DFT results

With PBE, we obtain for D4-ordered silver antimony ditelluride a magnetic moment of 0.0 Bohr magnetons per atom. With r²SCAN, we obtain for AuBi2I in R-3m (no spin) a formation energy of -0.2 eV atom⁻¹.